When an amorphous Hf0.4Zr0.6O2/GaP stack is calculated with dielectric-dependent PBE0 (remark: a learned potential made the glass; this method failed its lab check), the calculated insulator gap is 5.634 eV.

We ran dielectric-dependent PBE0 on an amorphous Zr0.6Nb0.4O2.2/GaN stack (remark: a learned potential made the glass) and found that its calculated insulator gap is 5.256 eV.

When an amorphous Y0.7P0.3O1.1N0.47/Si stack is calculated with dielectric-dependent PBE0 (remark: a learned potential made the glass; this method failed its lab check), the calculated insulator gap is 5.288 eV.

When amorphous ErYO3 on 4H-SiC is calculated with dielectric-dependent PBE0 (remark: a learned potential made the glass; 4f levels left out), the calculated insulator gap is 5.421 eV.

When an amorphous Al0.8Be0.2O1.4/4H-SiC stack is calculated with dielectric-dependent PBE0 (remark: a learned potential made the glass), the calculated insulator gap is 7.332 eV.

We ran dielectric-dependent PBE0 on amorphous Ta0.7Ga0.3O2.2 on Si (remark: a learned potential made the glass; this method failed its lab check) and found that its calculated insulator gap is 6.053 eV.

When amorphous Sn0.8Zr0.2O2 on 4H-SiC is calculated with dielectric-dependent PBE0 (remark: a learned potential made the glass), the calculated insulator gap is 3.491 eV.

When amorphous Zr0.6Al0.4O1.8 on InSb is calculated with dielectric-dependent PBE0 (remark: a learned potential made the glass; this method failed its lab check), the calculated insulator gap is 6.080 eV.

When an amorphous Ca0.4Mg0.6O/4H-SiC stack is calculated with dielectric-dependent PBE0 (remark: a learned potential made the glass), the calculated insulator gap is 5.334 eV.

We ran dielectric-dependent PBE0 on an amorphous Sr0.2Zn0.8O/GaN stack (remark: a learned potential made the glass) and found that its calculated insulator gap is 3.500 eV.

When amorphous Zr0.6Ge0.4O2 on Si is calculated with dielectric-dependent PBE0 (remark: a learned potential made the glass; this method failed its lab check), the calculated insulator gap is 6.122 eV.

When an amorphous Sc0.6Sn0.4O1.7/GaN stack is calculated with dielectric-dependent PBE0 (remark: a learned potential made the glass), the calculated insulator gap is 4.645 eV.